A freestanding sheet of 3R-niobium disulphide (space group R3m) (1L) was studied in PBE+D3(BJ), where its ⟨dNN⟩ equals 2.472 Å, its separation of the outermost nuclei along the surface normal equals 3.134 Å and its unit cell dimension a equals 3.311 Å.

Within r2SCAN, hexagonal AuScGe (space group P6₃mc) (remark: doubtful: the average over energy may be far from the value at the Fermi level itself, and can even change the other way) is found to have a density of electronic states g(E) within roughly 0.4 eV on either side of the Fermi level of 0.392 states/eV per atom.

A freestanding sheet of monoclinic MoNbS₄ (space group Cm) (3 ML) was studied in vdW-DF-C09, where its workfunction equals 6.2 eV.

Within PBE, a neutral N vacancy defect (site 6 of 8) in monoclinic Ge₃Si₃N₈ (space group Pm) (28-atom supercell, referenced to the pure elements) (remark: doubtful: it includes the strain energy of another functional's geometry) is found to have a ΔEf of 4.2 eV.

triclinic TaHfCN (space group P1) was studied in PBEsol, where its density of electronic states g(E) within roughly 0.4 eV on either side of the Fermi level equals 0.256 states/eV per atom.

Substitutional Pb in A7 antimony (on 1 of 32 sublattice sites) was studied in PBEsol, where its unit cell dimension a equals 4.312 Å, its c-axis lattice parameter equals 11.14 Å, its mean dopant-site bond length (CN = 6) equals 3.141 Å and its change in cell volume per atom equals 0.398 %.

The (11-20) surface of Tl2VCS (space group P-6m2) (5.1 Å film) was studied in LDA (remark: doubtful), where its max. atomic spin moment ms equals 0.894 μ_B.

A neutral Li interstitial in wurtzite aluminum nitride (48-atom supercell, referenced to the pure elements) was studied in SevenNet-l3i5+D3(BJ) (machine-learned potential), where its ΔEf equals 1.4 eV.

A (100)-oriented surface of monoclinic Ni₂GeSi (space group P2₁) (9.2 Å thick film) was studied in PBEsol, where its surface formation energy equals 0.8 J/m².

Within SevenNet-0 (machine-learned potential), rhombohedral GeSi₃C₃Sn (space group R3m) is found to have a wavenumber of the lowest-lying optical phonon at the Brillouin zone centre (negative if imaginary) of 66.70 1/cm.

Within HSE06, orthorhombic TiC₂O₆ (space group C222) is found to have a calculated band-gap energy of 4.2 eV.

A neutral H interstitial in face-centered cubic elemental silver (27-atom supercell, referenced to the pure elements) was studied in LDA (remark: doubtful: it includes the strain energy of another functional's geometry), where its ΔEf equals 0.0 eV.

A neutral W vacancy defect in tetragonal Al₆WTi (space group P4/mmm) (32-atom supercell, referenced to the pure elements) was studied in revPBE (remark: doubtful: it includes the strain energy of another functional's geometry), where its ΔEf equals 0.4 eV.

Within PBEsol, tetragonal B₈As₃PSb₄ (space group I4̄m2) is found to have an E_form of 0.2 eV per atom.

Within PBEsol, a neutral O interstitial in trigonal manganese(II) selenide (space group P3̄m1) (supercell size: 36 atoms) is found to have a largest displacement magnitude among host-lattice atoms of 0.760 Å.

Within LDA, a (101̄0)-oriented surface of trigonal MoVN₂ (space group P3̄m1) (9.7 Å thick film) is found to have a calculated band-gap energy of 0.0 eV.

Within LDA, a neutral Cu vacancy in θ-Al2Cu (space group I4/mcm) (24-atom cell, Cu-rich) is found to have a ΔEf of 1.1 eV.

Within r2SCAN, Rb2B2SeS5 (space group P21) is found to have an E_form of -0.8 eV per atom.

Within LDA, cubic NbCs₂SbO₆ (space group Fm3̄m) is found to have an isotropic shear modulus μ (Hill approximation) of 122.0 GPa, a polycrystalline Young's modulus (Hill) of 297.4 GPa, a Poisson's ratio (Voigt–Reuss–Hill average) of 0.218, a longitudinal wave velocity of the polycrystalline aggregate of 6.871 km/s, a transverse acoustic velocity vT in polycrystalline form of 4.124 km/s and an elastic Debye temperature θD of 572.7 K.

A (110)-oriented surface of half-Heusler RuNbSb (space group F4̄3m) (10.9 Å thick film) was studied in r2SCAN, where its ⟨dNN⟩ equals 2.575 Å, its film thickness t from the outermost nuclear positions equals 9.117 Å and its closest atom–atom distance equals 2.461 Å.

B substituting for Si (site 1 of 4) in monoclinic Sn₂Si₄C₅Ge (space group Cm) (on 1 of 12 sublattice sites) was studied in PBEsol+D3(BJ) (remark: doubtful: it includes the strain energy of another functional's geometry), where its substitution energy E_sub equals 0.3 eV.

Within PBE+D3(BJ), monoclinic Sb₄SeS₃Te₂ (space group Pm) is found to have a Se–neighbour distance averaged over the 3 closest atoms of 2.817 Å and a S–neighbour distance averaged over the 3 closest atoms of 2.693 Å.

A (100)-oriented surface of orthorhombic Cu₂SrO₃ (space group Pmmn) (3.9 Å thick film) was studied in AM05, where its workfunction equals 4.3 eV.

Within PBE, InAlP2 (space group Cm) is found to have a K0 of 71 GPa.